Simulation summary

Crystal & Symmetry & Case & Theory & Remark & Total spin magnetic moment of the cell [μ_B] & Maximum atom-resolved spin moment [μ_B] \\
\hline
WZ AlAs & - & neutral arsenic vacancy (VAs), 36-atom cell & PBEsol & doubtful & 0.250 & 0.016 \\
ordered Sn$_{0.25}$Ge$_{0.75}$S$_{0.25}$Se$_{0.75}$ & No. 6 & substitutional gallium impurity at the germanium site (GaGe) (next to 1 S and 2 Se), 1 in 12 & r²SCAN+rVV10 & - & 1 & 0.185 \\
LaYNb2O8 & C2 & P substituting for O (site 2 of 4), 6.25% P & PBEsol & - & 1 & 0.246 \\
ordered Ga$_{0.5}$Sc$_{0.5}$N & No. 115 & neutral gallium vacancy (VGa), 32-atom cell & PBE & - & 3 & 0.405 \\
Ca$_2$SrMgSi$_2$ & No. 14 & substitutional lanthanum impurity at the calcium site (LaCa) (8-fold site), 1 in 8 & PBE & doubtful & 0.340 & 0.027 \\
Cd5S3Se2 & Cm & P substituting for Se (site 1 of 2), 1 in 6 & LDA & doubtful: the moment doesn't fit the electron count, so bands are partly filled on this k-mesh & 0.556 & 0.207 \\
Ga$_5$N$_2$As$_3$ & No. 8 & neutral arsenic vacancy (VAs) (site 1 of 2), 30-atom cell & PBEsol+D3(BJ) & doubtful & 0.106 & 0.010 \\
TlCl & No. 63 & substitutional tellurium impurity at the chlorine site (TeCl), 1 in 12 & LDA & - & 1 & 0.572 \\
Cs$_3$La$_3$Si$_2$I$_4$ & No. 9 & neutral iodine vacancy (VI) (site 2 of 4), 24-atom cell & HSE06@PBE & - & 1 & 0.061 \\
B4NP3 & Pmm2 & neutral P vacancy (site 2 of 2), 32-atom cell & PBEsol & doubtful: the moment doesn't fit the electron count, so bands are partly filled on this k-mesh & 0.851 & 0.131 \\
SnSiC2 & P3m1 & neutral Sn vacancy (site 2 of 2), 32-atom cell & optB86b-vdW & doubtful: the moment doesn't fit the electron count, so bands are partly filled on this k-mesh & 0.686 & 0.233 \\
ordered Ga$_{1.5}$Al$_{0.5}$O$_3$ & No. 8 & neutral gallium vacancy (VGa) (site 2 of 3), 40-atom cell & optB86b-vdW & - & 3 & 0.616 \\
ordered W$_{0.5}$Mo$_{0.5}$O$_3$ & No. 99 & neutral oxygen vacancy (VO) (next to 1 Mo), 32-atom cell & PBE & doubtful & 0.444 & 0.149 \\
AlTaO$_4$ & No. 65 & substitutional silicon impurity at the aluminum site (SiAl), 1 in 4 & PBEsol & - & 0.968 & 0.300 \\
ordered Ge$_{1.5}$Si$_{1.5}$N$_4$ & No. 6 & neutral silicon vacancy (VSi) (site 1 of 3), 28-atom cell & PBEsol & - & 3.999 & 0.596 \\
ordered Mg$_{0.5}$Zn$_{0.5}$O & No. 166 & substitutional lithium impurity at the zinc site (LiZn), 1 in 8 & PBEsol & doubtful: the moment doesn't fit the electron count, so bands are partly filled on this k-mesh & 0.730 & 0.093 \\